First-principles data

compound, symmetry, case, method, density of states N(E) averaged over approximately EF ± 0.4 eV [states/eV per atom]
NaBi, P4/mmm, "neutral Bi interstitial, 32-atom cell", r2SCAN+D3(BJ), 0.350